Ti3CSb (Cmcm) | r2SCAN | formation energy from the elements: -0.78 eV atom⁻¹
barium tantalum oxide Ba2Ta2O7 (Cmcm) | G0W0 from HSE06 | lowest direct QP gap from one-shot GW starting from HSE06: 5.30 eV | minimum direct gap minus fundamental gap (G0W0 on HSE06): 0.00 eV
MgSi7P10 (P1) | r2SCAN | ρ_calc: 2.34 g/cm^3 | decomposition energy ΔEd (compound minus competing phases): 61 meV/atom | atomization energy per atom: 3.98 eV atom⁻¹
(102)-oriented AgCuZnGeTe4 surface (I-4) | r2SCAN | surface energy γ: 0.33 J/m^2